bare (111)-oriented rhodium surface, surface Rh atom (bonded to 9 Rh, and to Cl of the adsorbate; 0.1 Å above the adsorbate-free surface's top heavy atom; one of 4 alike) beside intact adsorbed TaCl5, coverage 1.01 per nm²
functional: RPBE ΔSCF on r2SCAN+rVV10 geometries
remark: its lab check passed, but had no case like this
Rh 3d5/2 binding energy (referenced to the Fermi level, calibrated to one measured line): 306.82 eV
rhodium 3d5/2 core-electron binding energy shift (ΔCEBE) from the same level in the substrate: -0.40 eV